{"formula": "amorphous InGaZnO4 (cooled at 3 K/ps)", "case": "O atom (bonded to 2 In and 1 Ga; to 2 In, 1 Ga and 1 Zn without the defect; 2.46 Å from the defect) at an O vacancy holding one H (charge +1; as H on metal; the missing O was bonded to 2 In, 1 Ga and 1 Zn; nearest metals In at 2.1 Å, Zn at 2.2 Å, Ga at 2.2 Å, In at 2.8 Å and Ga at 3.3 Å)", "xc": "DFT (r2SCAN)", "remark": "not checked against measurements; a learned potential made the glass; includes a lasting rearrangement of the glass; without the cell's charged background, about 0.2 eV higher per unit of positive charge; with the core hole its sign may differ", "initial-state ΔBE(O 1s) vs. the O mean in the defect-free film [eV]": -0.68, "change in the atom's initial-state O 1s binding energy on introducing the defect [eV]": -0.17}
{"formula": "dried amorphous SiO2, with strained, exposed Si and 1.4 free OH per nm²", "case": "C atom (in C3H9HfO3; bonded to 3 H and O; C-O 1.40 Å; one of 2 alike) of reacted Hf(OMe)4 (split into C3H9HfO3 (on O and Si) and CH3O (on Si)), coverage 0.69 per nm²", "xc": "r2SCAN ΔSCF on r2SCAN+rVV10 geometries", "remark": "not checked against measurements; one small patch, and a learned potential made the glass; the surface is metastable, as it has a lower form; other products may be lower", "C 1s binding energy shift relative to C bonded to 3 H and O in gas-phase Hf(OMe)4 [eV]": -0.31, "initial-state part of the C 1s shift (relative to C bonded to 3 H and O in gaseous Hf(OMe)4) [eV]": 0.29, "final-state (screening) part of the C 1s shift (relative to C bonded to 3 H and O in gaseous Hf(OMe)4) [eV]": -0.60}